Calculated properties

Crystal & Case & Method & Remark & Core-level O 1s binding energy (from the vacuum level of the adsorbate-free surface, calibrated to one measured line) [eV] & Core-level O 1s binding-energy shift (relative to the substrate's own line) [eV] \\
\hline
clean m-ZrO2(-111) & surface O atom (bonded to 3 Zr, and to Si of the adsorbate; 0.4 Å below the adsorbate-free surface's top heavy atom) beside intact adsorbed SiHCl3, θ = 0.75 nm⁻² & PBEsol ΔSCF on r²SCAN+rVV10 geometries & its lab check passed, but had no case like this; at best metastable, as a reacted form is lower & 536.21 & 0.87 \\